First-principles data

optB88-vdW run on trigonal Sc2ZrN3 (#164), (10-10) facet, t_film = 8.3 Å finished: density of states within about 0.2 eV of the Fermi level = 0.352 states/eV per atom
r²SCAN run on triclinic MgAlGaS2Se2 (#1) finished: mean electron mass = 0.28 electron masses
GGA-PBEsol run on tetragonal Ta7Mo (#139) finished: volume = 17 Å³ per atom
r²SCAN run on Nb2CSSe, sheet (remark: doubtful) finished: work function = 5.2 eV
HSE run on orthorhombic Cu2SiS3 (#36), (1 1 0) facet, t_film = 5.4 Å finished: ionization potential = 6.2 eV
DFT-LDA run on monoclinic SnPtS4 (#12) finished: volume = 20 Å³ per atom
HSE03 run on hexagonal Mg4LaCu (#189) finished: density of states within about 0.4 eV of the Fermi level = 0.541 states/eV per atom
HSE run on tetragonal MgCdZn2O4 (#119), (1 0 0) facet, t_film = 4.4 Å finished: ionization potential = 5.4 eV
r2SCAN+SOC run on InGaBSb3 (Imm2), (100) surface, 8.3 Å film (remark: doubtful: it includes the strain energy of another functional's geometry) finished: surface energy = 0.5 J/m²
r²SCAN run on tetragonal MnFe8Co3Ni4 (#99), Ge_Ni (site 4 of 4), x_Ge = 25% (remark: doubtful) finished: net spin moment of the cell = 30.77 μB
r2SCAN+SOC run on trigonal Ag2Cu (#164) finished: density of states within about 0.4 eV of the Fermi level = 0.271 states/eV per atom
rVV10 run on monoclinic Nb2WSeS5 (#8) finished: density of states within about 0.4 eV of the Fermi level = 0.362 states/eV per atom
WC run on monoclinic Ge4SeTe3 (#8), neutral Se_Te (site 1 of 2), 24-atom simulation cell, with respect to the elemental phases (remark: doubtful: it includes the strain energy of another functional's geometry) finished: defect formation energy = -0.2 eV
r2SCANh run on tetragonal barium stannate (#140) finished: calculated widest gap near the Fermi level = 2.508 eV, calculated gap between filled and empty levels = 2.508 eV [measured: BaSnO3 (perovskite, Pm-3m): band gap = 3.1 eV]
r²SCAN run on trigonal Hf3CrAl2C2 (#156), neutral N_i, 32-site supercell finished: largest shift of a host atom = 0.148 Å
r²SCAN run on orthorhombic La3IrO7 (#63) finished: density of states within about 0.4 eV of the Fermi level = 0.219 states/eV per atom, spin polarisation near the Fermi level = -79.57 %, largest spin moment on one atom = 0.955 μB
GGA-PBEsol run on monoclinic Ca5MnP4 (#8) (remark: not the ground state) finished: lowest optical phonon at the zone centre (negative if imaginary) = 101.0 cm⁻¹
r2SCAN+SOC run on Hf6AlAs2 (P-62m), (10-10) surface, 18.8 Å film finished: work function = 3.7 eV
r²SCAN run on monoclinic titanium disilicide (#15) finished: lattice constant a = 3.527 Å, lattice constant b = 13.51 Å, lattice constant c = 3.566 Å
PET-OMat-S+D3(BJ) (machine-learned potential) run on Mg10SeSTe8 (C222) finished: volume = 31 Å³ per atom
HISS run on CuAl5 (P4/mmm), (101) surface, 13.6 Å film (remark: doubtful: it includes the strain energy of another functional's geometry) finished: surface energy = 1.2 J/m²
r2SCAN+D3(BJ) run on orthorhombic ScSeCl (#59), 2D slab, number of layers: 2 finished: calculated band gap = 1.7 eV
r²SCAN run on trigonal Au5Cu3Sn8 (#156), Al_Sn (site 6 of 8), 1 out of 24 finished: density of states within about 0.4 eV of the Fermi level = 0.323 states/eV per atom
PET-OMat-S+D3(BJ) (machine-learned potential) run on orthorhombic BaCdS2 (#62) finished: energy of formation = -1.5 eV per atom
HSE run on tetragonal ZrMnGa5 (#123), neutral V_Mn, 28-site supercell finished: density of states within about 0.4 eV of the Fermi level = 0.285 states/eV per atom, spin polarisation near the Fermi level = 7.98 %, net spin moment of the cell = 9.266 μB, largest spin moment on one atom = 3.526 μB
rMS-RPBEl run on tetragonal LaOsGe3 (#107), (1 0 0) facet, t_film = 17.7 Å finished: work function = 4.0 eV
mTASK run on B1 magnesium selenide, Ni_Mg, 1 out of 27 finished: net spin moment of the cell = 1.988 μB, largest spin moment on one atom = 1.559 μB
GGA-PBEsol run on monoclinic HgZn4S2Te3 (#8), (0 1 0) facet, t_film = 8.3 Å finished: surface energy = 0.3 J/m²
GGA-PBEsol run on orthorhombic Ca3Zn (#62), (1 0 0) facet, t_film = 7.9 Å finished: surface energy = 0.5 J/m²
r2SCAN+SOC run on Ti3NSe (Cmcm), S substituting for Se, 1 in 6 (remark: doubtful: it includes the strain energy of another functional's geometry) finished: substitution energy = -0.8 eV
HSE run on magnesium fluoride, (110)-oriented slab, roughly 10 Å in thickness, outermost F sites occupied by H finished: calculated band gap = 4.9 eV
HSE run on monoclinic aluminum vanadate (#12), (0 0 1) facet, t_film = 6.0 Å finished: calculated band gap = 3.9 eV